With rev-vdW-DF2, we obtain for HfPtTe4 (P2/m) a ⟨dNN⟩ (Hf site, 6-fold coordination) of 2.879 Å. Calculations on monoclinic HfSiO₄ (P2₁/c, No. 14) with DFT-PBEsol yield a ⟨dNN⟩ (Hf site, 6-fold coordination) of 2.061 Å. Calculations on monoclinic NbWHf₂O₈ (Pm, No. 6) with DFT-PBEsol yield a ⟨dNN⟩ (Hf site, 6-fold coordination) of 2.064 Å. With PBE+D3(BJ), we obtain for monoclinic HfPtSe₄ (P2/m, No. 10) a ⟨dNN⟩ (Hf site, 6-fold coordination) of 2.666 Å. With DFT-PBEsol, we obtain for monoclinic Nb₂HfN₃ (C2/m, No. 12) a ⟨dNN⟩ (Hf site, 6-fold coordination) of 2.198 Å. With DFT-PBE, we obtain for HfGe4SiN8 (C2/m) a ⟨dNN⟩ (Hf site, 6-fold coordination) of 2.122 Å. With DFT-PBEsol, we obtain for monoclinic Li₂NiHfS₄ (P2/m, No. 10) a ⟨dNN⟩ (Hf site, 6-fold coordination) of 2.525 Å. Calculations on cubic KBaHfNbO₆ (F4̄3m, No. 216) with DFT-PBEsol (remark: doubtful) yield a ⟨dNN⟩ (Hf site, 6-fold coordination) of 2.077 Å. With DFT (LDA), we obtain for monoclinic Pb₃HfTi₂O₉ (Cm, No. 8) a ⟨dNN⟩ (Hf site, 6-fold coordination) of 2.061 Å. With r2SCAN+D3(BJ), we obtain for monoclinic HfSSe (P2₁/m, No. 11) a ⟨dNN⟩ (Hf site, 6-fold coordination) of 2.598 Å. With DFT-PBEsol, we obtain for monoclinic Hf₄Cr₃N₇ (C2/m, No. 12) a ⟨dNN⟩ (Hf site, 6-fold coordination) of 2.192 Å. Calculations on HfGe2SiO8 (C2/m) with DFT-PBEsol yield a ⟨dNN⟩ (Hf site, 6-fold coordination) of 2.047 Å. Calculations on monoclinic ordered Ba₀.₅Ca₀.₅HfO₃ (Pm, No. 6) with DFT-PBEsol yield a ⟨dNN⟩ (Hf site, 6-fold coordination) of 2.071 Å. Calculations on monoclinic SnHfO₄ (P2₁/c, No. 14) with DFT-PBE yield a ⟨dNN⟩ (Hf site, 6-fold coordination) of 2.096 Å. Calculations on Pb2HfTiO6 (P4mm) with DFT-PBEsol (remark: doubtful) yield a ⟨dNN⟩ (Hf site, 6-fold coordination) of 2.075 Å. Calculations on monoclinic HfGeSi₂O₈ (Pm, No. 6) with DFT-PBEsol yield a ⟨dNN⟩ (Hf site, 6-fold coordination) of 2.034 Å. Calculations on monoclinic HfSnSe₄ (P2/m, No. 10) with PBE+D3(BJ) yield a ⟨dNN⟩ (Hf site, 6-fold coordination) of 2.681 Å. With DFT-PBE, we obtain for Hf5Nb2N7 (C2/m) a ⟨dNN⟩ (Hf site, 6-fold coordination) of 2.253 Å.